Q: What does DFT-LDA give for CdGa2 (I4/mmm) (remark: doubtful: it includes the strain energy of another functional's geometry)?
A: The enthalpy of formation is 0.07 eV per atom.

Q: What does r²SCAN give for orthorhombic Cr₂RhPt (Cmmm, #65) (lattice parameters set to V₂RhPt values)?
A: The calculated bandgap energy is 0.00 eV.